DFT results

Task: estimate the DFT-LDA result for a neutral tellurium vacancy (site 7 of 9) in a sheet of Bi$_3$InSb$_2$Te$_9$ (30-atom cell).
Answer: electron affinity (EA) 4.77 eV

Q: What does DFT-LDA give for LiCuAg$_3$Zn$_4$ in Imm2 (remark: doubtful: it includes the strain energy of another functional's geometry)?
A: The E$_{form}$ is -0.08 eV atom⁻¹.

Task: estimate the DFT (PBEsol) result for a Rh$_5$Ni(110) slab in P4/mmm (7.5 Å film).
Answer: D(E) averaged from about 0.2 eV below to about 0.2 eV above E$_F$ 2.041 states/eV per atom

Q: What does HSEsol give for Mo substituting for Cr (4-fold site) in MgCr5Se8 in I-4m2 (1 in 10)?
A: The total spin magnetic moment of the cell is 32 Bohr magnetons and the largest local spin magnetic moment μ$_{spin}$ is 3.888 Bohr magnetons.

Task: estimate the hybrid DFT (HSE06) result for a Ta$_4$Nb$_5$(10$\bar{1}$0) slab in P$\bar{3}$m1 (4.0 Å film) (remark: doubtful: it includes the strain energy of another functional's geometry).
Answer: surface energy σ 2.66 J m⁻²

Task: estimate the DFT-LDA result for mercury at the zinc position in Sr$_3$Cu$_2$Zn$_2$Sb$_4$ in P$\bar{3}$m1 (1 in 6) (remark: doubtful: it includes the strain energy of another functional's geometry).
Answer: substitutional energy 0.22 eV

Task: estimate the DFT (r2SCAN) result for a NbRu$_2$RhAl$_2$(110) slab in P4mm (4.3 Å film).
Answer: D(E) averaged from about 0.2 eV below to about 0.2 eV above E$_F$ 0.809 states/eV per atom

Task: estimate the DFT (PBEsol) result for Zn substituting for Si in Hf2Si in I4/mcm (1 in 8).
Answer: substitutional energy 2.08 eV

Q: What does DFT (r2SCAN) give for Y$_6$CoBr$_{10}$ in P$\bar{1}$?
A: The largest local spin magnetic moment μ$_{spin}$ is 0.368 Bohr magnetons.

Q: What does DFT (PBEsol) give for iodine at the sulfur position (next to 2 Cu and 2 Ge) in copper germanium sulfide (Cu$_2$GeS$_3$) in Imm2 (1 in 15)?
A: The D(E) averaged from about 0.4 eV below to about 0.4 eV above E$_F$ is 0.143 states/eV per atom.

Q: What does optB88-vdW give for niobium diselenide (NbSe$_2$) in P6$_3$/mmc?
A: The D(E) averaged from about 0.4 eV below to about 0.4 eV above E$_F$ is 0.642 states/eV per atom.

Q: What does DFT (r2SCAN) give for Sc$_4$O in C2/c?
A: The D(E) averaged from about 0.4 eV below to about 0.4 eV above E$_F$ is 1.339 states/eV per atom.

Q: What does hybrid DFT (HSE06) give for In3AlP2As2 in C2?
A: The calculated max. energy gap near E$_F$ is 1.479 eV and the calculated energy of the lowest unoccupied state relative to the highest occupied state is 1.479 eV.

Task: estimate the PET-OMat-S (machine-learned potential) result for a neutral silicon vacancy (next to 4 Si) in a sheet of Si$_2$Se (24-atom cell, Se-rich).
Answer: formation energy E$_f$ 2.23 eV

Q: What does BEEF-vdW give for Mg$_6$Si$_2$N in Fm$\bar{3}$m?
A: The D(E) averaged from about 0.2 eV below to about 0.2 eV above E$_F$ is 0.415 states/eV per atom, the modulus of rigidity (Hill average) is 40.31 GPa, the Young's modulus (Voigt–Reuss–Hill average) is 100.1 GPa, the C11 is 102.7 GPa, the C12 is 45.66 GPa and the C44 is 50.81 GPa.

Q: What does MACE-MPA-0 (machine-learned potential) give for Ca4Zn2N2BiSb in Pm?
A: The E$_{form}$ is -0.75 eV atom⁻¹.